Calculated properties

When RbHgAlF6 (P312) is calculated with DFT-LDA, the formation energy from the elements is -2.86 eV/atom.